DFT results

| crystal | symmetry | case | functional | remark | result |
|---|---|---|---|---|---|
| W₃MoS₇Se | P3m1, #156 | uniaxially strained by -1.5% along [11̄00] | MACE-MPA-0+D3(BJ) (machine-learned potential) | - | energy relative to the unstrained cell 3.166 meV/atom; uniaxial stress, positive in tension -3.760 GPa |
| rutile-type ZrO₂ | - | (001) in-plane biaxial strain of -2.25% | PET-OMat-S+D3(BJ) (machine-learned potential) | - | energy relative to the unstrained cell 13.79 meV/atom; mean in-plane stress, positive in tension -7.832 GPa |
| Li₂TaNbO₆ | Amm2, #38 | (100) in-plane biaxial strain of +4.5% | PET-OMAD-S (machine-learned potential) | - | energy relative to the unstrained cell 17.36 meV/atom; mean in-plane stress, positive in tension 4.124 GPa |
| AgCuS | Cmcm, #63 | (010) in-plane biaxial strain of -3.6% | r2SCAN | - | energy relative to the unstrained cell 12.61 meV/atom; mean in-plane stress, positive in tension -3.095 GPa |
| ordered Hf₀.₂₅Zr₀.₇₅O₂ | P4̄m2, #115 | applied [110]–[001] shear of +5.4% | PET-OMat-S (machine-learned potential) | - | energy relative to the unstrained cell 1.626 meV/atom; shear stress 0.859 GPa |
| Ba₂YInSe₅ | Cmc2₁, #36 | (001)-plane biaxial strain: +4.5%, cell clamped out of plane | r2SCAN | doubtful: two programs disagree under PBEsol | energy relative to the unstrained cell 29.87 meV/atom |
| ordered Mg₀.₅Zn₀.₅O | R3̄m, #166 | (0001) in-plane biaxial strain of -2.4% | revPBE | - | energy relative to the unstrained cell 12.57 meV/atom; mean in-plane stress, positive in tension -8.560 GPa |
| InGa2AlSb4 | R3m | +2% biaxial strain in the (11-20) plane, other dimensions held | PBE+D3 | - | energy relative to the unstrained cell 8.675 meV/atom; mean in-plane stress, positive in tension 2.093 GPa |
| Ba₂TiTaO₆ | P4/mmm, #123 | (001)-plane biaxial strain: -2.25%, cell clamped out of plane | PBE | doubtful | energy relative to the unstrained cell 19.91 meV/atom |
| GaAlN2 | P3m1 | +1% uniaxial strain along [0001] | SevenNet-l3i5+D3(BJ) (machine-learned potential) | - | energy relative to the unstrained cell 1.108 meV/atom; uniaxial stress, positive in tension 3.251 GPa |
| WGe₂SiO₈ | Immm, #71 | (001) in-plane biaxial strain of +1.2% | PET-MAD-S 1.6 (machine-learned potential) | - | energy relative to the unstrained cell 5.412 meV/atom; mean in-plane stress, positive in tension 7.327 GPa |
| TiVSi₂ | Pmmm, #47 | applied [100]–[010] shear of +1.2% | PET-OMat-S (machine-learned potential) | - | energy relative to the unstrained cell 0.994 meV/atom; shear stress 1.978 GPa |
| ordered Si₀.₅Sn₀.₅ | F4̄3m, #216 | uniaxially strained by -1% along [111] | PBE | - | energy relative to the unstrained cell 0.960 meV/atom; uniaxial stress, positive in tension -1.094 GPa |
| TaNbO₅ | Pm, #6 | (001) in-plane biaxial strain of +2% | PET-MAD-S 1.6 (machine-learned potential) | - | energy relative to the unstrained cell 14.24 meV/atom; mean in-plane stress, positive in tension 8.176 GPa |
| Ta3WMo4N4 | P4mm | -1.5% biaxial strain in the (001) plane | PET-MAD-S 1.6 (machine-learned potential) | - | energy relative to the unstrained cell 10.25 meV/atom; mean in-plane stress, positive in tension -9.237 GPa |
| Tl₄Ga₄SSe₇ | Pm, #6 | (001)-plane biaxial strain: +3%, cell clamped out of plane | PET-OMat-S+D3(BJ) (machine-learned potential) | - | energy relative to the unstrained cell 12.55 meV/atom; mean in-plane stress, positive in tension 2.302 GPa |
| trigonal Te | P3121 | -1% uniaxial strain along [1-100] | MACE-MPA-0+D3(BJ) (machine-learned potential) | doubtful: it relaxed to a cell whose proportions differ from the given one's by over 8% | energy relative to the unstrained cell 0.180 meV/atom; uniaxial stress, positive in tension -0.182 GPa |
| TaW₂Mo | P2/m, #10 | uniaxially strained by -1% along [010] | SevenNet-0 (machine-learned potential) | - | energy relative to the unstrained cell 0.834 meV/atom; uniaxial stress, positive in tension -1.660 GPa |
| LiNbO₃ | P2₁/c, #14 | uniaxially strained by -1.5% along [100] | PET-OMAD-S (machine-learned potential) | - | energy relative to the unstrained cell 0.448 meV/atom; uniaxial stress, positive in tension -0.721 GPa |
| HfRe2 | P63/mmc | +1.5% biaxial strain in the (0001) plane, other dimensions held | SevenNet-l3i5 (machine-learned potential) | - | energy relative to the unstrained cell 13.11 meV/atom; mean in-plane stress, positive in tension 7.749 GPa |
| CoAl | R3̄m, #166 | (0001)-plane biaxial strain: +1%, cell clamped out of plane | PET-OMat-S (machine-learned potential) | - | energy relative to the unstrained cell 2.330 meV/atom; mean in-plane stress, positive in tension 2.850 GPa |
| HfCoNiSi₂ | I4̄m2, #119 | (100) in-plane biaxial strain of +1.5% | PET-OMat-S (machine-learned potential) | - | energy relative to the unstrained cell 4.816 meV/atom; mean in-plane stress, positive in tension 3.784 GPa |
| AgInBi | Imm2, #44 | uniaxially strained by -2% along [010] | PBEsol | doubtful | energy relative to the unstrained cell 0.981 meV/atom |
| RuPt | R-3m | +1% biaxial strain in the (0001) plane | PET-MAD-S 1.6 (machine-learned potential) | - | energy relative to the unstrained cell 4.932 meV/atom; mean in-plane stress, positive in tension 5.455 GPa |
| ordered Ta₀.₅Nb₀.₅Se₄ | P422, #89 | (001) in-plane biaxial strain of -2.25% | PET-OMAD-S (machine-learned potential) | - | energy relative to the unstrained cell 9.675 meV/atom; mean in-plane stress, positive in tension -3.322 GPa |
| Cu₄InGa₃O₈ | P3̄m1, #164 | (0001) in-plane biaxial strain of -1.5% | SevenNet-l3i5 (machine-learned potential) | - | energy relative to the unstrained cell 3.888 meV/atom; mean in-plane stress, positive in tension -3.519 GPa |
| rhombohedral BaTiO₃ | - | uniaxially strained by +1% along [0001] | MACE-MPA-0 (machine-learned potential) | - | energy relative to the unstrained cell 0.833 meV/atom; uniaxial stress, positive in tension 1.945 GPa |
| smithsonite (ZnCO₃) | - | (0001)-plane biaxial strain: +1.6%, cell clamped out of plane | MACE-MPA-0 (machine-learned potential) | - | energy relative to the unstrained cell 4.716 meV/atom; mean in-plane stress, positive in tension 4.624 GPa |
| wurtzite CuCl | P63mc | -2% uniaxial strain along [1-100] | PBE | - | energy relative to the unstrained cell 0.842 meV/atom; uniaxial stress, positive in tension -0.576 GPa |
| InGaO₃ | Cm, #8 | (100)-plane biaxial strain: +3%, cell clamped out of plane | PBE | - | energy relative to the unstrained cell 21.01 meV/atom; mean in-plane stress, positive in tension 8.635 GPa |
| Tl₂Te₅ | I4/m, #87 | (110)-plane biaxial strain: +1.6%, cell clamped out of plane | PET-OMat-S+D3(BJ) (machine-learned potential) | - | energy relative to the unstrained cell 2.835 meV/atom; mean in-plane stress, positive in tension 0.799 GPa |
| NiGe₂ | Cmce, #64 | (001) in-plane biaxial strain of -1% | SevenNet-0 (machine-learned potential) | - | energy relative to the unstrained cell 1.246 meV/atom; mean in-plane stress, positive in tension -1.312 GPa |